DFT results

1. alpha-gallium mononitride, interstitial Co atom (Co_i), charge +1, spin 1, about C3v symmetry, nucleus: N with 4 Ga at 1.96 to 2.00 Å, 2.41 Å from the atom with the most spin, mean of 3 alike: PBEsol on HSE06 geometries isotropic ¹⁴N hyperfine coupling a 10.4 MHz, axial ¹⁴N hyperfine coupling b (A∥ = a + 2b) 1.43 MHz, quadrupole coupling eQVzz/h of ¹⁴N -0.47 MHz, net spin on the atom (in its Voronoi cell) 0.048 electrons
2. beta-trisilicon tetranitride, Ge at the N position (GeN), charge +2, spin 1/2, on the N site with 3 Si at a mean 1.73 Å, about C1 symmetry, nucleus: N with 3 Si at 1.68 to 1.75 Å, 3.24 Å from the atom with the most spin: HSE06 (remark: this charge is never the stable one) isotropic ¹⁴N hyperfine coupling a 6.11 MHz, axial ¹⁴N hyperfine coupling b (A∥ = a + 2b) 2.47 MHz, quadrupole coupling eQVzz/h of ¹⁴N -2.00 MHz, field-gradient asymmetry η 0.23, net spin on the atom (in its Voronoi cell) 0.043 electrons, net s spin on the atom (in its PAW sphere) 0.003 electrons